First-principles data

Sr0.5Ca0.5Hf0.25Sn0.75O3/PbHfxSn1−xO3 (x = 0.25), coherently strained to (001)-oriented SrHfO3
functional: a dielectric-dependent hybrid with spin–orbit coupling
remark: this method failed a lab check: barrier for electrons
conduction band step from Sr0.5Ca0.5Hf0.25Sn0.75O3 to PbHf0.25Sn0.75O3: -0.218 eV

YxBi1−xScO3 (x = 0.5)/SrTiO3, coherently strained to (001)-oriented BiAl0.75Y0.25O3
functional: a dielectric-dependent hybrid with spin–orbit coupling
remark: this method failed a lab check: barrier for electrons
conduction band step from Y0.5Bi0.5ScO3 to SrTiO3: -1.721 eV

InAs1−xPx (x = 0.0625)/InAs1−xPx (x = 0.375), coherently strained to (001)-oriented InAs
functional: HSE06 with spin–orbit coupling
conduction band step from InAs0.9375P0.0625 to InAs0.625P0.375: 0.140 eV
valence band step from InAs0.625P0.375 to InAs0.9375P0.0625: 0.077 eV
calculated Eg(InAs0.9375P0.0625): 0.340 eV
calculated Eg(InAs0.625P0.375): 0.558 eV

BaSnO3/BaZrO3, coherently strained to (001)-oriented BaZrO3
functional: a dielectric-dependent hybrid with spin–orbit coupling
remark: this method failed a lab check: barrier for electrons
conduction band step from BaSnO3 to BaZrO3: 2.613 eV

Ba0.5Sr0.5Hf0.5Sn0.5O3/SrZrO3, coherently strained to (001)-oriented SrZrO3
functional: a dielectric-dependent hybrid with spin–orbit coupling
remark: this method failed a lab check: barrier for electrons
conduction band step from Ba0.5Sr0.5Hf0.5Sn0.5O3 to SrZrO3: -0.625 eV

InxGa1−xAs (x = 0.75)/InAs1−xPx (x = 0.625), coherently strained to (001)-oriented InP0.8125Sb0.1875
functional: HSE06 with spin–orbit coupling
conduction band step from In0.75Ga0.25As to InAs0.375P0.625: 0.272 eV
valence band step from InAs0.375P0.625 to In0.75Ga0.25As: 0.224 eV
calculated Eg(In0.75Ga0.25As): 0.377 eV
calculated Eg(InAs0.375P0.625): 0.874 eV

Si0.625Ge0.34375Sn0.03125/Si1−xGex (x = 0.25), coherently strained to (001)-oriented Si0.75Ge0.25
functional: HSE06 with spin–orbit coupling
conduction band step from Si0.625Ge0.34375Sn0.03125 to Si0.75Ge0.25: -0.060 eV
valence band step from Si0.75Ge0.25 to Si0.625Ge0.34375Sn0.03125: 0.206 eV
calculated Eg(Si0.625Ge0.34375Sn0.03125): 0.874 eV
calculated Eg(Si0.75Ge0.25): 1.020 eV

SrZr0.25Hf0.75O3/LaScO3 on SrZrO3(001)
functional: a dielectric-dependent hybrid with spin–orbit coupling
remark: this method failed a lab check: barrier for electrons
conduction band step from SrZr0.25Hf0.75O3 to LaScO3: 0.333 eV